DFT results

- rhombohedral Zn<sub>2</sub>SSe in No. 160, (11-20) facet, 5.9 Å thin film: HSE06@PBE electron affinity χ 3.45 eV
- trigonal SnGe<sub>4</sub>Si in No. 156, (11-20) facet, slab thickness 6.2 Å, H-passivated: rev-vdW-DF2 electron affinity χ 3.76 eV
- corundum-type indium(III) oxide in No. 167, (0001) facet, 9.6 Å thin film: DFT-PBE electron affinity χ 4.76 eV; vs observed: In2O3 (Ia-3): electron affinity = 4.45 eV
- trigonal ScYAlN<sub>3</sub> in No. 156, (11-20) facet, 6.3 Å thin film: DFT-PBEsol electron affinity χ 2.06 eV
- monoclinic SnGeSeTe in No. 6, 2D sheet, 1-layer slab: rev-vdW-DF2 (remark: doubtful) electron affinity χ 3.55 eV
- orthorhombic Sn<sub>5</sub>ZnO<sub>6</sub> in No. 25, 2D sheet, 2L: PBE0@PBE (remark: doubtful) electron affinity χ 2.45 eV
- monoclinic TiGe<sub>2</sub>O<sub>6</sub> in No. 5, (001) facet, 17.3 Å thin film: PBEsol+U electron affinity χ 4.16 eV
- cubic cesium hexachlorogermanate (Cs<sub>2</sub>GeCl<sub>6</sub>) in No. 225, (111) facet, 11.4 Å thin film: LAK electron affinity χ 4.02 eV
- monoclinic SnGeSb<sub>2</sub>Te<sub>5</sub> in No. 8, (010) facet, 6.1 Å thin film: DFT-PBEsol electron affinity χ 3.77 eV
- rhombohedral PbCdSSe in No. 160, (11-20) facet, 6.1 Å thin film: DFT-r2SCAN electron affinity χ 3.30 eV
- ZnP2, (001) film, about 14 Å thick: DFT-PBEsol electron affinity χ 3.63 eV
- GeSiO4 in Cmmm, (010) surface, 6.1 Å film: DFT-PBE electron affinity χ 5.33 eV
- PbSnTe2 in P4/mmm, (110) surface, 12.7 Å film: DFT-PBEsol electron affinity χ 3.69 eV
- TiSiO4 in C2/m, (100) surface, 13.3 Å film: DFT-PBEsol electron affinity χ 4.32 eV
- tetragonal LAO (LaAlO<sub>3</sub>) in No. 140, (100) facet, 5.4 Å thin film: DFT-PBE electron affinity χ 2.09 eV
- monoclinic GaAlAs<sub>2</sub> in No. 8, (010) facet, 8.0 Å thin film: DFT (LDA) electron affinity χ 4.20 eV
- rhombohedral GeSb<sub>2</sub>STe<sub>3</sub> in No. 160, 2D sheet, 2L: rev-vdW-DF2 (remark: doubtful) electron affinity χ 4.74 eV
- Sn<sub>2</sub>Pt<sub>2</sub>S<sub>4</sub>Te<sub>3</sub>Se, 2D sheet: DFT-PBEsol (remark: doubtful) electron affinity χ 4.68 eV
- tetragonal silicon disulfide, (110) facet, 10.0 Å thin film: PBE+D3(BJ) electron affinity χ 4.32 eV
- orthorhombic Cs<sub>3</sub>BrI<sub>2</sub> in No. 65, (100) facet, 15.7 Å thin film: DFT-PBE electron affinity χ 1.37 eV
- Hg2STe in R3m, (11-20) surface, 6.5 Å film: DFT (LDA) electron affinity χ 4.60 eV
- zinc blende SiGe in No. 216, (110) facet, slab thickness 5.9 Å, H-passivated: DFT (LDA) electron affinity χ 3.20 eV
- hexagonal titania (TiO<sub>2</sub>) in No. 180, (10-11) facet, 3.9 Å thin film: DFT-PBEsol electron affinity χ 4.80 eV; vs observed: TiO2 (rutile, P42/mnm): electron affinity = 4 eV
- trigonal cadmium metaarsenate (CdAs<sub>2</sub>O<sub>6</sub>) in No. 162, (11-20) facet, 9.8 Å thin film: DFT-PBEsol electron affinity χ 6.17 eV